[PBE+D3(BJ)] montroydite (HgO) (space group Pnma), N substituting for O, 1 in 16 (remark: doubtful): largest spin moment on one atom = 0.604 μB
[DFT (r2SCAN)] TiVO4(010) surface (space group Pmn21), film thickness 7.4 Å: largest spin moment on one atom = 0.857 μB
[DFT (PBEsol)] Gd2O2Se (space group P-3m1): largest spin moment on one atom = 6.781 μB
[DFT (PBEsol)] ordered Ge0.5Si0.5O2 (space group Cmmm), nitrogen atom occupying an oxygen lattice site (NO) (next to 2 Ge and 1 Si), biaxial ε_∥ = -1% on (001) ≡ {001}_tet, 6.25% N (remark: doubtful): largest spin moment on one atom = 0.522 μB
[DFT (PBE)] Mn3BiO8 (space group R-3m): largest spin moment on one atom = 2.653 μB
[DFT (PBE)] rock-salt CsCl (space group Fm-3m), Se substituting for Cl, 1 in 16 (remark: doubtful): largest spin moment on one atom = 0.494 μB
[rev-vdW-DF2] TiCrCl6 (space group R3), sheet, 1 layer: largest spin moment on one atom = 2.987 μB
[rSCAN] TiHfZrNbO8 (space group Pmmm): largest spin moment on one atom = 0.424 μB
[DFT (PBEsol)] cobalt aluminate (CoAl2O4) (space group Fd-3m): largest spin moment on one atom = 2.305 μB; vs experiment: ordered moment = 1.9 μB (spinel, for Co, collinear, along [001])
[DFT (LDA)] ZnCdAl4O8 (space group F-43m), neutral aluminum monovacancy (VAl), 28 atoms per supercell: largest spin moment on one atom = 0.460 μB
[DFT (LDA)] rhombohedral cesium germanium tribromide (space group R3m), aluminum atom occupying a germanium lattice site (AlGe), 1 of 7 replaced: largest spin moment on one atom = 0.299 μB
[DFT (PBE)] CoCl2 (space group C2/m): largest spin moment on one atom = 2.447 μB; vs experiment: CoCl2 (rhombohedral, R-3m): ordered moment = 3.1 μB (for Co, neutron diffraction)